First-principles data

aqueous Si–N bond cleavage in Si(NH2)2F-NHSiH3 (Si3N4 cluster model) by H2O with the assistance of H3PO4, 3 additional explicit water molecules, 1 M etchant, associative mechanism
functional: ωB97M-V/SMD//B3LYP-D4
remark: this method missed its lab check; probably overstates the barrier, as another protonated group would leave first; another of the molecules may react from a side branch more easily; ωB97M-V's Si-N barriers are far below those from measured etch rates
gas-phase electronic part of the Gibbs energy barrier at 25 °C: 103.7 kJ/mol
continuum solvation part of the Gibbs energy barrier at 25 °C: -48.6 kJ/mol
zero-point part of the Gibbs energy barrier at 25 °C: 2.0 kJ/mol
thermal enthalpy part of the Gibbs energy barrier at 25 °C: -0.6 kJ/mol
entropic (-TΔS) part of the Gibbs energy barrier at 25 °C: 1.5 kJ/mol

amorphous Si3N4 with 4.3 NH2 and 4.3 NH per nm², etch step (*N)2Si(OH)2 + H2O(g) → (*N)Si(OH)3 + *NH (H2O breaking the Si-N back bond; once the site has reacted with 1 H2O), at the Si that starts bonded to O at 1.65, O at 1.66, N at 1.74 and N at 1.74 Å, whose 1.74 Å bond breaks, 1.16 nm² cell
functional: r2SCAN+rVV10
remark: this method missed its lab check on barriers; its edge-sharing tetrahedra may be unusually reactive; one patch of a glass that a learned potential made; one site of one small amorphous model; the surface is metastable, as it has a lower form
activation barrier (from the adsorbed state): 1.56 eV
transition-state energy (relative to the separated reactants): 0.79 eV
reverse barrier: 1.33 eV

3C-GaP, silicon-silicon pair (Si_Ga–Si_Ga), charge state 0
functional: r2SCAN
remark: such values missed their lab check, which had only other elements; one k-point can split like atoms by about 0.3 eV
initial-state P 2p binding-energy shift from the perfect crystal (one atom 1.8 Å from the defect's centre): 0.35 eV
initial-state P 2p binding-energy shift from the perfect crystal (mean over 2 atoms 2.6 Å from the defect's centre): 0.27 eV
initial-state Ga 2p binding-energy shift from the perfect crystal (mean over 2 atoms 3.3 Å from the defect's centre): -0.04 eV
initial-state P 2p binding-energy shift from the perfect crystal (mean over 2 atoms 3.3 Å from the defect's centre): 0.32 eV
initial-state P 2p binding-energy shift from the perfect crystal (one atom 3.6 Å from the defect's centre): -0.74 eV
initial-state P 2p binding-energy shift from the perfect crystal (one atom 3.9 Å from the defect's centre): 0.04 eV

MoP [P-6m2], tantalum-for-molybdenum substitution, rich limits from the elemental reference phases or the onset of spontaneous vacancy formation, neglecting secondary compound phases
functional: r2SCAN
remark: not checked against measurements
solution energy (Mo-rich, Ta from bulk Ta): -0.36 eV
solution energy (P-rich, Ta from bulk Ta): -1.77 eV